First-principles data

ZnHgTe$_{2}$ (space group Pmn2$_{1}$); HSE06 + spin-orbit coupling; Seebeck coefficient at zero doping and 600 K with 1/τ(E) ∝ DOS(E) -612 μV/K; Seebeck coefficient at zero doping and 900 K with 1/τ(E) ∝ DOS(E) -410 μV/K
Sn$_{5}$Se$_{7}$ (space group C2/m); r²SCAN + spin-orbit coupling (remark: The undoped crystal's own electrons and holes change the coefficient by 10 μV/K or more up to 10²⁰ per cm³ at 300 K, up to 10²¹ at 600 K and up to 10²¹ at 900 K, and the second set's often at heavier doping and lower temperature too. Those values, of which some even have their sign reversed, hang on the overlap, and on giving electrons and holes the same relaxation time. r2SCAN can close a real gap. HSE06 gives these bands no gap); Seebeck coefficient at zero doping and 300 K with 1/τ(E) ∝ DOS(E) 23 μV/K; Seebeck coefficient at zero doping and 600 K with 1/τ(E) ∝ DOS(E) 34 μV/K; Seebeck coefficient at zero doping and 900 K with 1/τ(E) ∝ DOS(E) 42 μV/K
TlBS$_{3}$ (space group P2$_{1}$/c); r²SCAN + spin-orbit coupling; Seebeck coefficient at zero doping and 900 K with 1/τ(E) ∝ DOS(E) -388 μV/K
BaSi2P2 (space group P42mc); r²SCAN + spin-orbit coupling (remark: The undoped crystal's own electrons and holes change the coefficient by 10 μV/K or more up to 10¹⁸ per cm³ at 900 K, and the second set's often at heavier doping and lower temperature too. Those values hang on the gap, and on giving electrons and holes the same relaxation time. r2SCAN usually makes a gap too narrow. HSE06 gives these bands a gap of 1.33 eV); Seebeck coefficient at zero doping and 600 K with 1/τ(E) ∝ DOS(E) 733 μV/K; Seebeck coefficient at zero doping and 900 K with 1/τ(E) ∝ DOS(E) 488 μV/K